Al2B3N5 [I-4m2, No. 119], under 2 GPa / DFT-r2SCAN / volume: 8 Å³ per atom
InLaPt4 [F-43m, No. 216] / DFT-PBEsol / volume: 19 Å³ per atom
Ge3Si2C [I-4m2, No. 119], under 10 GPa / DFT-PBEsol / volume: 16 Å³ per atom
Tl2In3P3S3 [Pm, No. 6] / optB88-vdW / volume: 28 Å³ per atom